Computed values

r²SCAN run on TaRu3C [Pm-3m] finished: volume = 13.1 A^3/atom
r²SCAN run on Ce2BiN2 [I4/mmm] finished: density ρ = 7.93 g/cc, signed distance to the hull of all other phases (positive above) = -121 meV atom⁻¹, cohesive energy Ec = 5.44 eV per atom, DOS at the Fermi level = 0.23 per eV per atom
r²SCAN run on MgMnSi [P4/nmm] finished: volume = 16.7 A^3/atom
r²SCAN run on Sr2WO5 [Pnma] finished: density ρ = 6.66 g/cc, signed distance to the hull of all other phases (positive above) = 4 meV atom⁻¹, cohesive energy Ec = 6.18 eV per atom